Calculated properties

Mo (molybdenum) (space group Im-3m), fully relaxed (112)[11-1] shear deformation | RPBE (remark: not checked against measurements; in r2SCAN an instability sets in before the peak) | γ_eng at τ_peak 35 %
SiO2 (silicon dioxide) (space group P3_121), α-quartz structure, (01-11)[2-1-10] shear, all other stress components relaxed | r2SCAN meta-GGA (remark: not checked against measurements; the indices depend on the axes' setting, which may be turned 180° about c from the usual one) | γ_eng at τ_peak 29.8 %
ZnO (zinc(II) oxide) (space group P6_3mc), WZ, (11-20)[0001] shear loading, other σ_ij = 0 | DFT (PBEsol) (remark: not checked against measurements; in r2SCAN an instability sets in before the peak) | γ_eng at τ_peak 30.3 %
C (carbon) (space group Fd-3m), fully relaxed (111)[1-10] shear deformation | r2SCAN meta-GGA (remark: not checked against measurements) | γ_eng at τ_peak 29 %
Nb (niobium metal) (space group Im-3m), fully relaxed (123)[-1-11] shear deformation | r2SCAN meta-GGA (remark: not checked against measurements; the structure may change to another form before the highest stress) | γ_eng at τ_peak 21 %
SiC (silicon carbide) (space group P6_3mc), polytype 4H, shear plane (10-11), shear direction [-12-10], other σ_ij = 0 | r2SCAN meta-GGA (remark: not checked against measurements) | γ_eng at τ_peak 31.5 %
Si3N4 (silicon nitride) (space group P6_3/m), β-Si3N4 type, pure shear stress on the (10-10) plane in the [-12-10] direction | DFT (PBEsol) (remark: not checked against measurements; the crystal gives way abruptly) | γ_eng at τ_peak 24.5 %
RuAl (ruthenium aluminide) (space group Pm-3m), fully relaxed (112)[11-1] shear deformation | r2SCAN meta-GGA (remark: not checked against measurements; run without spin, though a magnetic state lies lower at the highest stress; in r2SCAN an instability sets in before the peak) | γ_eng at τ_peak 26.5 %
ZrO2 (space group P42/nmc), tetragonal structure, in shear on (010) along [001], other stresses relaxed | DFT (PBEsol) (remark: not checked against measurements) | γ_eng at τ_peak 5.2 %
GaN (gallium(III) nitride) (space group P6_3mc), WZ, (11-22)[-1-123] shear loading, other σ_ij = 0 | RPBE (remark: not checked against measurements) | γ_eng at τ_peak 28 %
SrTiO3 (STO) (space group Pm-3m), cubic perovskite, (110)[1-10] shear, remaining stress components relaxed | RPBE (remark: not checked against measurements; in r2SCAN the structure is unstable, or nearly so, even before it's strained; earlier instabilities weren't tested) | γ_eng at τ_peak 31.5 %
AlN (aluminum nitride) (space group P6_3mc), WZ, (11-20)[0001] shear loading, other σ_ij = 0 | RPBE (remark: not checked against measurements; in r2SCAN an instability sets in before the peak) | γ_eng at τ_peak 29.2 %
MgO (magnesia) (space group Fm-3m), fully relaxed (110)[1-10] shear deformation | RPBE (remark: not checked against measurements; in r2SCAN an instability sets in before the peak) | γ_eng at τ_peak 24.5 %
HfO2 (hafnia) (space group P2_1/c), baddeleyite structure, a < b < c, β = 100°, (110)[00-1] shear, all other stress components relaxed | DFT (PBEsol) (remark: not checked against measurements) | γ_eng at τ_peak 11.5 %
TaN (space group Fm-3m), in shear on (110) along [1-10], other stresses relaxed | RPBE (remark: not checked against measurements; in r2SCAN the structure is unstable, or nearly so, even before it's strained; earlier instabilities weren't tested) | γ_eng at τ_peak 14 %
GaAs (gallium(III) arsenide) (space group F-43m), fully relaxed (110)[1-10] shear deformation | r2SCAN meta-GGA (remark: not checked against measurements; another distortion may set in much earlier) | γ_eng at τ_peak 42 %